{"compound": "indium monotelluride (InTe)", "system": "sheet, two layers, parallel, Te over Te", "method": "PBE+D3(BJ)", "binding energy per unit area between the two layers [J/m2]": 0.174}